Simulation summary

Q: What does GGA-PBE give for ordered Hf0.5Ti0.5O2 in P21/c?
A: The shortest distance from Ti to another atom is 1.957 Å.